r2SCAN+rVV10 run on NH2 adsorbed on Si(100)-(2×1), with one F on each dimer atom, coverage 0.85 per nm², reacted: its N on 2 Si, inserted into a surface bond, and in the surface 1 Si-Si bond opened (remark: not checked against measurements; electrons probably enter the slab's conduction band, so it's sensitive to the cell and method; other products may be lower) finished: reactive adsorption energy relative to the gas-phase molecule (negative = exothermic) = -2.93 eV